DD-RSH-CAM gives Gd on Cd's site in wurtzite CdSe [P63mc] a distance from the Gd atom to its nearest neighbour, Se (charge +1) of 2.75 Å and a displacement of the Gd atom from the lattice site (charge +1) of 0.07 Å.
HSE06 gives gadolinium on the germanium site in cristobalite-like germanium(IV) selenide [I$\bar{4}$2d] a distance from the Gd atom to its nearest neighbour, Se (charge +1) of 2.74 Å, a displacement of the Gd atom from the lattice site (charge +1) of 2.00 Å, a distance from the Gd atom to its nearest neighbour, Se (charge -1) of 2.73 Å and a displacement of the Gd atom from the lattice site (charge -1) of 0.04 Å.